First-principles data

| crystal | symmetry | case | theory | remark | result | measured |
|---|---|---|---|---|---|---|
| tetragonal LiCuZr4S8 | I-4m2 | neutral vacancy on the S sublattice (next to 1 Cu and 3 Zr), 28-atom supercell | RPBE | doubtful: the average over energy may be far from the value at the Fermi level itself, and can even change the other way | electronic density of states near the Fermi level (within about 0.4 eV) 0.439 states/eV per atom | - |
| WTaO4 | P-421m | - | revPBE | - | electronic density of states near the Fermi level (within about 0.4 eV) 0.360 states/eV per atom | - |
| trigonal HfZrTiN3 | P3m1 | substitutional F impurity at the N site (site 4 of 6), x_F = 16.7% | WC | - | electronic density of states near the Fermi level (within about 0.4 eV) 0.442 states/eV per atom | - |
| bcc elemental iron | - | - | TPSS | - | electronic density of states near the Fermi level (within about 0.4 eV) 1.018 states/eV per atom; spin polarization P close to the Fermi level 17.96 %; max. atomic spin moment ms 2.253 Bohr magnetons | ordered moment 2.18 μB (for Fe, net of 3d and 4s parts, neutron diffraction) |
| tetragonal CSi3 | P-4m2 | - | GGA-PBE | - | electronic density of states near the Fermi level (within about 0.4 eV) 0.126 states/eV per atom | - |
| ordered NbSTe0.5Se0.5 | - | two-dimensional crystal | GGA-PBEsol | doubtful | electronic density of states near the Fermi level (within about 0.4 eV) 0.698 states/eV per atom | - |
| trigonal In3AsSb2 | P3m1 | substitutional Pb impurity at the In site (next to 3 As and 1 Sb), x_Pb = 16.7% | r²SCAN | - | electronic density of states near the Fermi level (within about 0.4 eV) 0.147 states/eV per atom | - |
| HfZrNbGeO8 | Pm | - | r²SCAN | - | electronic density of states near the Fermi level (within about 0.4 eV) 0.224 states/eV per atom | - |
| rhombohedral Zr2CSe | R-3m | neutral vacancy on the C sublattice, 28-atom supercell | GGA-PBEsol | - | electronic density of states near the Fermi level (within about 0.4 eV) 0.462 states/eV per atom | - |
| HfTi3N4 | R-3m | Sn substituting for Ti (site 2 of 2), 1 in 12 | GGA-PBEsol | - | electronic density of states near the Fermi level (within about 0.4 eV) 0.427 states/eV per atom | - |
| rhombohedral TiTaCN | R3m | - | rev-vdW-DF2 | - | electronic density of states near the Fermi level (within about 0.4 eV) 0.330 states/eV per atom | - |
| RuPtO4 | Cmmm | neutral O vacancy (next to 1 Pt and 2 Ru), 24-atom cell | GGA-PBEsol | - | electronic density of states near the Fermi level (within about 0.4 eV) 0.523 states/eV per atom | - |
| rhombohedral TiWMoC2 | R3m | neutral H in an interstitial position, 35-atom supercell | SCAN | - | electronic density of states near the Fermi level (within about 0.4 eV) 0.545 states/eV per atom | - |
| trigonal Re2WO9 | P-3m1 | - | GGA-PBE | - | electronic density of states near the Fermi level (within about 0.4 eV) 0.187 states/eV per atom | - |
| HfTiSn2S5Se3 | Pm | - | LDA | - | electronic density of states near the Fermi level (within about 0.4 eV) 0.257 states/eV per atom | - |
| NaTl-type LiZn | Fd-3m | Ga substituting for Zn, 1 in 16 | LDA | - | electronic density of states near the Fermi level (within about 0.4 eV) 0.284 states/eV per atom | - |